Q: What does DFT-PBE give for RuAg in R-3m (on the lattice of CoAg)?
A: The average DOS within approximately ±0.2 eV of the Fermi level is 1.257 states/eV per atom and the average band velocity magnitude at E<sub>F</sub> is 3.839 10⁵ m/s.

Task: estimate the MACE-MPA-0 (machine-learned potential) result for tetragonal Zr<sub>2</sub>SnBaO<sub>6</sub> in I-42m.
Answer: average volume per atom 15 Å³ per atom